r²SCAN+rVV10//rev-vdW-DF2 predicts that solid Y2(OtBu)2(C5H5)4 (molecular crystal, space group P21/c, 2 formula units per primitive cell, hypothetical packing copied from the Er analogue) (remark: the same calculation in rev-vdW-DF2 missed its lab check on differences between like compounds; melting and decomposition are ignored; a very soft mode may overstate the entropy and pressure) has a decimal logarithm of the saturated vapour pressure in Pa at 25 °C of -12.7, a decimal logarithm of the saturated vapour pressure in Pa at 200 °C of -1.0, a decimal logarithm of the saturated vapour pressure in Pa at 250 °C of 0.8, a decimal logarithm of the saturated vapour pressure in Pa at 300 °C of 2.4 and a sublimation temperature at 1 Torr vapor pressure of 564 K.
PBE0-D4//rev-vdW-DF2 predicts that solid-phase Cu(acac)2 (acac = acetylacetonate) (molecular crystal in the P21/c structure, primitive cell of 2 formula units) (remark: the same calculation in rev-vdW-DF2 missed its lab check on differences between like compounds; melting and decomposition are ignored; this method overstates metal-organics' vapor pressures, on average over tenfold) has a decimal logarithm of the saturated vapour pressure in Pa at 100 °C of 0.2.
r²SCAN+rVV10//rev-vdW-DF2 gives solid Nd(C12H22NO2)3 (C12H22NO2 has SMILES CCC(C=C([O-])C(C)(C)C)=NCCOC) (molecular crystal in the P-1 structure, primitive cell of 2 formula units) (remark: the same calculation in rev-vdW-DF2 missed its lab check on differences between like compounds; melting and decomposition are ignored) a decimal logarithm of the saturated vapour pressure in Pa at 25 °C of -13.9, a decimal logarithm of the saturated vapour pressure in Pa at 225 °C of -0.5, a decimal logarithm of the saturated vapour pressure in Pa at 275 °C of 1.3, a decimal logarithm of the saturated vapour pressure in Pa at 325 °C of 2.8 and a sublimation temperature at 1 Torr vapor pressure of 573 K.
r²SCAN-D4//rev-vdW-DF2 gives solid Fe(C6H8P)(C5H5) (C6H8P has SMILES PCc1cc[cH-]c1) (molecular crystal in the P21/c structure, primitive cell of 4 formula units) (remark: the same calculation in rev-vdW-DF2 missed its lab check on differences between like compounds; melting and decomposition are ignored; this method overstates metal-organics' vapor pressures, on average over tenfold) a decimal logarithm of the saturated vapour pressure in Pa at 25 °C of 1.3, a decimal logarithm of the saturated vapour pressure in Pa at 75 °C of 3.3, a decimal logarithm of the saturated vapour pressure in Pa at 125 °C of 4.8 and a sublimation temperature at 1 Torr vapor pressure of 317 K.